- ZrWN (P4/nmm): LDA (remark: doubtful: it includes the strain energy of another functional's geometry) formation energy -0.6 eV per atom